r2SCAN+rVV10//PBE0-D3(BJ) predicts that the gas-phase reaction AlCl3 → AlCl2 + Cl (remark: not checked against measurements) has an enthalpy change for the reaction at 298 K of 474.0 kJ/mol. optB88-vdW//r2SCAN+rVV10 gives the reaction [C4H9O3P]H* + Ru(EtCp)2 → [C4H9O3P]Ru(EtCp)* + EtCpH (Ru(EtCp)2 = bis(ethylcyclopentadienyl)ruthenium) at a full inhibitor layer of butylphosphonic acid (bound by BuPO3H2 + H* → PC4H10O3* + H2; 5.1 per nm²), less one molecule per cell, on Si(100)-(2×1):H with one H per dimer atom (1.18 nm² cell) (remark: not checked against measurements; a higher saddle may lie on the way) an apparent barrier (transition state vs. separated reactants) of 2.92 eV and a transition-state energy relative to the adsorbed state of 3.94 eV. ωB97X-D3(BJ) predicts that gaseous COCl2⁺ (doublet, cation of: carbonyl chloride) has a d(C–O) of 1.243 angstrom, a centre-to-ligand C–Cl distance of 1.650 angstrom, a bond angle ∠(Cl–C–Cl) of 125 ° and a θ_Cl-C-O of 117 °. r2SCAN on r2SCAN+rVV10 geometries gives one NH3 molecule in hydrogenated a-C containing 36 atom % H (C96H54 supercell) (remark: not checked against measurements; the glass is a bond-switching model; for the intact gas, which may also react with the glass) a median permeation activation energy E_P (5 cells, maximum along the most favorable pathway through the glass, measured from the free gas) of 1.81 eV and a 5-cell median of the bottleneck energy on the easiest diffusion path through the glass, relative to the most stable site of 1.88 eV. DD-r2SCAN predicts that palladium substituting for hafnium in m-HfO2 (net spin 1 μB at charge +1 and 0 μB at charge 0) (remark: such values missed their lab check) has an emission bandwidth at 0 K for electron capture by a center of charge +1 of 0.48 eV. LAK on r2SCAN geometries gives a Ga atom (bonded to 4 O; 3.27 Å from the defect) at an O vacancy holding two H (charge +2; as one H on metal and a hydroxyl; the missing O was bonded to 1 Ga and 2 Zn; nearest metals Ga at 1.8 Å, Zn at 1.9 Å, Zn at 2.9 Å, Ga at 3.3 Å and Zn at 3.4 Å) in non-crystalline In–Ga–Zn oxide with [In]:[Ga]:[Zn] = 1:1:4 (remark: such values missed their lab check; a learned potential made the glass) a gallium-71 quadrupolar coupling C_Q of -8.6 MHz. r2SCAN gives a Zn atom (bonded to 5 O; to 4 O without the defect; 3.80 Å from the defect) at interstitial H (charge -1; as a hydroxyl; nearest metals In at 2.5 Å, In at 2.6 Å, In at 2.6 Å, In at 2.7 Å and Zn at 3.4 Å) in non-crystalline In–Ga–Zn oxide with [In]:[Ga]:[Zn] = 5:1:3 (remark: not checked against measurements; a learned potential made the glass; it may ionize in a larger cell; metals trap two of the electrons, and in HSE06 such forms are almost never as stable as charge +1; includes a lasting rearrangement of the glass; without the cell's charged background, about 0.2 eV higher per unit of positive charge; with the core hole its sign may differ) an initial-state Zn 1s binding energy relative to the average for zinc in the defect-free film of -0.38 eV and an initial-state contribution to the Zn 1s binding energy shift, referenced to the same atom with no defect present of -0.47 eV. PBE0-D3(BJ)//ωB97X-D3(BJ) gives the gas-phase reaction Hf(CH3O)(MeCp)2(CH3) + B(OH)(OSiH3)2 → Hf(OB(OSiH3)2)(MeCp)2(CH3) + CH3OH (second reactant: a molecular model of boron's hydroxyl; surface modeled: silica) (remark: not checked against measurements) an enthalpy of the singlet transition state relative to the separated reactants at 298 K of -6.1 kJ/mol. transition-state theory on rev-vdW-DF2//r2SCAN+rVV10 gives MoCl5 adsorbed on a full inhibitor layer of 1,3-dimethylimidazol-2-ylidene (bound by IMe → C5H7N2* + ½ H2; 3.4 per nm²), less one molecule per cell, on clean W(110) surface (1.48 nm² cell) (remark: not checked against measurements; with estimated vibrations) a molecular desorption activation energy from the local Arrhenius slope at 400 °C of 3.67 eV, a log10 of the molecular desorption rate constant in s⁻¹ at 250 °C of -16.7, a log10 of the molecular desorption rate constant in s⁻¹ at 400 °C of -8.8 and a log10 of the molecular desorption rate constant in s⁻¹ at 550 °C of -3.8. r2SCAN gives tantalum substituting for indium in cubic In2O3 (charge +2, on the In site with 6 O at 2.13 to 2.23 Å) an O Bader charge averaged over 4 atoms located 2.0 Å from the center of the defect of -1.27 e, an O Bader charge averaged over 2 atoms located 2.1 Å from the center of the defect of -1.30 e, an In Bader charge averaged over 6 atoms located 3.4 Å from the center of the defect of 1.93 e, an O Bader charge averaged over 2 atoms located 3.8 Å from the center of the defect of -1.28 e and a Bader charge of one In atom 3.9 Å from the defect center of 1.95 e. ωB97M-V/SMD//B3LYP-D4 with no outer waters gives aqueous [OsO4(OH)]⁻ (trigonal bipyramidal, singlet) a min. WBI(Os=O) of 1.32, a highest WBI among the Os–oxo bonds of 1.33 and an Os–OH Wiberg bond index of 0.35. PBE0-D3(BJ) predicts that the gas-phase reaction Sn(nBu)Cl3 → SnHCl3 + C4H8 (C4H8: 1-butene) (remark: not checked against measurements) has an enthalpy of activation at 298 K (one step) of 277.2 kJ/mol and an entropy of activation at 298 K and 1 bar (one step) of -11 J/(mol K).